DFT results

compound; space group; case; method; volume [Å³/atom]
Hf2VSe4Te2; Cm; -; r2SCAN+D3(BJ); 25.5
Cs2NaLi2Br5; P1; ordered, space group P1; DFT (PBEsol); 32.0